First-principles data

Formula & Case & Theory & Remark & Result \\
\hline
(110) face of GaAs with no preadsorbed species & etch step COF2(g) → COF (on 1 As) + F (on 1 Ga) (COF2 breaking its C-F bond), simulation box with 1.35 nm² in-plane area & RPBE//r2SCAN+rVV10 & not checked against measurements; the path starts from an adduct; the saddle covers only a later part of the step; the saddle covers only part of the step & reverse barrier 0.79 eV \\
Cl/Si(001)-(2×1) & reaction SiH4(g) + Cl* → SiH3* + HCl(g) (exchange with a surface group; the two bonds swap partners) at a surface Ge atom next to Si, slab model with a 2.36 nm² lateral cell & ωB97M-V//r2SCAN+rVV10 & not checked against measurements; a higher saddle may lie on the way; other bonds change too; the saddle covers only a later part of the step; the saddle covers only part of the step & reverse barrier (from the adsorbed products) 1.31 eV \\
bare tetragonal SrTiO3(001), TiO2-ended & etch step *TiF3 + HF(g) → *TiF3-F + H (on 1 O), where F is shared with Ti, Sr and Sr (HF splitting its H-F bond; once the site has reacted with 3 HF), 1.21 nm² cell & r2SCAN+rVV10 & not checked against measurements; the product isn't quite the equation's & reverse barrier (from an intermediate) 1.19 eV \\
a Si dangling bond (backed by three C) near the interface of Al2O3 on 4H-SiC(0001) & 0.8 Å into the 4H-SiC from interface 1, the Si face, (0001), of 4H-SiC against Al2O3, total charge 0, reaction: Si• + HCl → Si-Cl + H & HISS & one path at one site in one model; a doubtful saddle; no saddle lies above both ends; the path dips below its end; not checked against measurements & reverse barrier 0.78 eV \\
monoclinic ZrO₂(1̄11) hydroxylated to 2.3 terminal OH/nm² and 2.3 bridging OH/nm², with 2.3 H₂O/nm² & reaction O-H* + WF6 → O-WF5* + HF (first ligand exchange), simulation box cross-sectional area: 1.33 nm2 & HSE06-D3(BJ)//r2SCAN+rVV10 & r2SCAN+rVV10 missed its lab check on barriers; a higher saddle may lie on the way; the saddle covers only a later part of the step; the saddle covers only part of the step & reverse barrier (from the adsorbed products) 0.76 eV \\
O3≡Si• dangling bond near the SiO₂/Si₀.₇₅Ge₀.₂₅(110) interface, with the Si₀.₇₅Ge₀.₂₅ pseudomorphically strained to Si & 4.3 Å into the amorphous SiO2 from interface 2, total charge 0, reaction: Si• + H2S → Si-SH + H & HISS & one path at one site in one model; the bonds that change differ from those named; only one step of a longer route, starting from an intermediate; not checked against measurements & reverse barrier 0.60 eV \\
LaF₃(0001) slab & ligand transfer F* + SiHCl(CH3)2 → H* + SiFCl(CH3)2, which hands H to a top La atom (originally bonded to 9 F), periodic surface cell, 1.33 nm² in area & rev-vdW-DF2//r2SCAN+rVV10 & r2SCAN+rVV10 missed its lab check on barriers; a higher saddle may lie on the way; a lower path may exist; the barrier may be largely the molecule's release from another site; the saddle covers only a later part of the step; the saddle covers only part of the step & reverse barrier (from the adsorbed products) 0.17 eV \\
Si(110)/SiO₂ system & Si dangling bond (backed by three Si, a centre of the Pb family) near the interface, 0.9 Å into the Si from interface 1, total charge 0, reaction: Si• + NH3 → Si-NH2 + H & r2SCAN & one path at one site in one model; the bonds that change differ from those named; the released atom ends up bonded, not free; the products have a lower arrangement; not checked against measurements & reverse barrier 0.27 eV \\
fluorinated wurtzite ZnO(101̄0) with 11.9 F/nm² & ligand transfer F* + B(OCH3)3 → OCH3* + BF(OCH3)2, which hands OCH3 to a top Zn atom (originally bonded to 4 F and 1 O), periodic surface cell, 1.34 nm² in area & rev-vdW-DF2//r2SCAN+rVV10 & r2SCAN+rVV10 missed its lab check on barriers; a higher saddle may lie on the way; a lower path may exist; the saddle covers only part of the step; the surface is metastable, as it has a lower form & reverse barrier (from the adsorbed products) 0.03 eV \\
O vacancy near the interface of amorphous HfO₂ on one-layer WS₂ & 3.2 Å into the amorphous HfO2 from interface 1, total charge 0, reaction: among the atoms of the O vacancy + H2, a step that breaks Hf-H and forms Hf-H & HSE06+D3(BJ) & one path at one site in one model; a more direct path may be much lower; a doubtful saddle; no saddle lies above both ends; not checked against measurements & reverse barrier 1.39 eV \\
adsorbate-free c(4×4)β AlAs(001) & reaction H2(g) → H* + H* (dissociative adsorption) at the two atoms of one dimer (bare As and bare As), central dimer of the block, 1.28 nm² surface cell & HSE06-D3(BJ)//r2SCAN+rVV10 & r2SCAN+rVV10 missed its lab check on barriers; other bonds change too & reverse barrier 1.00 eV \\
amorphous Ta₂O₅ with a surface OH concentration of 4.7 × 10¹⁴ cm⁻² & etch step *Ta + *OH + HF(g) + NH3(g) → *Ta-F + H2O(g) + NH3(g) (HF turning OH into H2O, with NH3 as the proton's relay), at a site with one Ta that starts bonded to O at 1.88, O at 1.89, O at 1.90, O at 1.91 and O at 2.05 Å, 1.27 nm² cell & HSE06-D3(BJ)//r2SCAN+rVV10 & not checked against measurements; a higher saddle may lie on the way; one patch of a glass that a learned potential made; the saddle covers only a later part of the step; the saddle covers only part of the step; the surface is metastable, as it has a lower form & reverse barrier (from the adsorbed products) 0.09 eV \\
bare (001) surface of monoclinic HfO₂ & etch step *HfF2 + HF(g) → *HfF2-F + H (on 1 O), where F is shared with Hf (HF splitting its H-F bond; once the site has reacted with 2 HF), periodic surface cell, 1.06 nm² in area & RPBE//r2SCAN+rVV10 & not checked against measurements; a barrierless path may exist; a higher saddle may lie on the way; a lower path may exist; the product is barely a minimum; the saddle covers only a later part of the step; the saddle covers only part of the step; the saddle may be that of another motion; the surface is metastable, as it has a lower form & reverse barrier 0.02 eV \\
missing O atom near the interface of amorphous HfO₂ with amorphous InGaZn₄O₇ & 0.2 Å into the amorphous HfO2 from interface 1, total charge +2, reaction: H in the O vacancy + H on a nearby anion → the vacancy + H2 & HISS & one path at one site in one model; the vacancy has moved by the end; may include a change elsewhere in the stack; not checked against measurements & reverse barrier 1.40 eV; reaction energy (final less initial state) -0.26 eV \\
α-cristobalite SiO₂(101) with a single-silanol surface concentration of 4.9 × 10¹⁴ cm⁻² & reaction O-Ga(NMe2)2* + NH3 → O-Ga(NH2)(NMe2)* + HNMe2 (co-reactant's ligand exchange; following O-H* + Ga(NMe2)3 → O-Ga(NMe2)2* + HNMe2; the grafted Ga is bonded to one O and one OH of the surface), simulation box cross-sectional area: 1.63 nm2 & RPBE//r2SCAN+rVV10 & r2SCAN+rVV10 missed its lab check on barriers; a barrierless path may exist; a higher saddle may lie on the way; the saddle covers only a later part of the step; the saddle covers only part of the step & reverse barrier (from the adsorbed products) 0.23 eV \\
GaN(0001) with three NH₂ and one NH₃ per four top-layer Ga atoms, one on each & etch step *Ga + *NH2 + HBr(g) → *Ga-Br + NH3(g) (HBr turning NH2 into NH3), periodic surface cell, 1.05 nm² in area & ωB97M-V//r2SCAN+rVV10 & not checked against measurements; a higher saddle may lie on the way; the polar slab has an unscreened field; the saddle covers only a later part of the step; the saddle covers only part of the step; the saddle may be that of another motion & reverse barrier (from the adsorbed products) 0.95 eV \\
non-defective Ga-O bond near the SiO₂-on-GaN interface (polar faces) & 0.0 Å into the GaN from interface 1, the Ga face, (0001), of GaN against SiO2, total charge 0, reaction: Ga-O + H2O → Ga-OH + H-O & RPBE & one path at one site in one model; the end is hardly a minimum; not checked against measurements & reverse barrier 0.01 eV; reaction energy (final less initial state) 0.10 eV \\
(Ge)(O)(Si)Si dangling-bond center, with the DB on the central Si, near the SiO₂/Si₀.₅Ge₀.₅(001) interface (Si₀.₅Ge₀.₅ coherently strained to Si) & 0.7 Å into the Si0.5Ge0.5 from interface 2, total charge 0, reaction: Si• + HF → Si-F + H & LC-ωPBE & one path at one site in one model; the released atom ends up bonded, not free; an end point may not be fully relaxed; more than one step, with one saddle converged; the path dips below its end; not checked against measurements & reverse barrier 1.31 eV \\
regular Si-Ge bond near the interface of SiO2 on Ge(001) & 0.2 Å into the amorphous SiO2 from interface 2, total charge 0, reaction: Si-Ge + HF → Si-F + H-Ge & r2SCAN+rVV10 & one path at one site in one model; an end point may not be fully relaxed; not checked against measurements & reverse barrier 1.76 eV \\
O-vacancy defect near the interface between HfSiO₄ and Si(001) & 2.7 Å into the amorphous HfSiO4 from interface 1, the upper (001) face of Si against HfSiO4, total charge +1, reaction: H in the O vacancy → the vacancy + H on a nearby anion & HSE06 & one path at one site in one model; the products have a lower arrangement; not checked against measurements & reverse barrier 0.14 eV; reaction energy (final less initial state) 1.60 eV \\
O DB with two Al back bonds near the amorphous Al₂O₃/monolayer MoS₂ interface & 1.6 Å into the amorphous Al2O3 from interface 1, total charge 0, reaction: O-H + H′2 → O-H′ + HH′ & HISS & one path at one site in one model; an end point may not be fully relaxed; not checked against measurements & reverse barrier 1.67 eV \\
model 3 of an O vacancy near the interface of SiO₂ on polar 4H-SiC faces & 0.6 Å into the amorphous SiO2 from interface 2, the C face, (000-1), of 4H-SiC against SiO2, total charge +1, reaction: among the atoms of Si-H-C, a step that breaks C-H and Si-H and forms C-Si and O-H & r2SCAN & one path at one site in one model; a more direct path may be much lower; the products have a lower arrangement; not checked against measurements & reverse barrier 1.02 eV \\
regular arsenic-arsenic bond near the interface of Al₂O₃ with the arsenic-terminated (001) face of GaAs & 1.5 Å into the GaAs from interface 2, the lower As-terminated (001) face of GaAs against Al2O3, total charge 0, reaction: As-As + H2O → As-OH + H-As & HISS & one path at one site in one model; may include a change elsewhere in the stack; not checked against measurements & reverse barrier 1.68 eV \\
an In dangling bond (backed by two P and one O) near the interface of Al2O3 on In-terminated InP(001) & 0.4 Å into the InP from interface 2, the lower cation-terminated (001) face of InP against Al2O3, total charge 0, reaction: In• + NH3 → In-NH2 + H & RPBE & one path at one site in one model; the released atom ends up bonded, not free; not checked against measurements & reverse barrier 0.75 eV \\
oxygen vacancy near the interface of a HfO₂/SiO₂ bilayer on (001)-oriented Si₀.₇₅Ge₀.₂₅ strained to the lattice parameter of Si & 2.6 Å into the amorphous SiO2 from interface 1, the upper (001) face of Si0.75Ge0.25 against SiO2, total charge 0, reaction: among the atoms of Si-Si + HF, a step that breaks F-H and forms Hf-O, O-Hf, Si-H and Si-F & r2SCAN & one path at one site in one model; a more direct path may be much lower; not checked against measurements & reverse barrier 4.46 eV \\
(2×1) Ge(100) with Cl on every dimer atom, one each & etch step (*Ge)2(*GeCl)GeCl + F(g) → (*Ge)2GeClF + *GeCl• (F• breaking the Ge-Ge dimer bond), periodic surface cell, 1.28 nm² in area & HSE06-D3(BJ)//r2SCAN+rVV10 & this method missed its lab check on barriers; a barrierless path may exist; a lower path may exist; any barrier to the etchant's arrival is left out; its electronic state is in doubt; semilocal DFT tends to lower or remove radicals' barriers; the saddle covers only a later part of the step; the saddle covers only part of the step & reverse barrier 0.42 eV \\
hydroxylated anatase TiO2(001), with 4.7 terminal OH per nm² & reaction OH* + MeSO3H → O3SMe* + H2O (surface group's replacement), 1.28 nm² cell & ωB97M-V//r2SCAN+rVV10 & not checked against measurements; a higher saddle may lie on the way; the saddle covers only a later part of the step; the saddle covers only part of the step & reverse barrier (from the adsorbed products) 0.09 eV \\
near-interface regular Zr–O bond, a-ZrO₂ on a-Al₂O₃ & 1.3 Å into the amorphous ZrO2 from interface 1, total charge 0, reaction: Zr-O + H2 → Zr-H + H-O & HSE06 & one path at one site in one model; an end point may not be fully relaxed; more than one step, with one saddle converged; the path dips below its end; not checked against measurements & reverse barrier 0.87 eV \\
hydroxylated MgO(111) surface carrying 13.1 bridging OH groups per nm² & etch step *Mg + *OH + HCl(g) + H2O(g) → *Mg-Cl + H2O(g) + H2O(g) (HCl turning OH into H2O, with H2O as the proton's relay), simulation box with 0.91 nm² in-plane area & r2SCAN+rVV10 & not checked against measurements; a higher saddle may lie on the way; a lower path may exist; the saddle covers only a later part of the step; the saddle covers only part of the step; the saddle may be that of another motion & reverse barrier (from an intermediate) 0.46 eV \\
AlN (0001) face covered with adsorbed hydrogen & reaction Ga(C2H5)3(g) + H* → Ga(C2H5)2* + C2H6(g) (exchange with a surface group; the molecule's C atom bonds to the surface group's H atom, and the rest of the molecule stays on the surface) at a surface Al atom, 75% H coverage of the top-layer atoms, lateral cell area 1.00 nm² & ωB97M-V//r2SCAN+rVV10 & not checked against measurements; a higher saddle may lie on the way; a lower path may exist; other bonds change too; the saddle covers only a later part of the step; the saddle covers only part of the step & reverse barrier (from the adsorbed products) 2.57 eV \\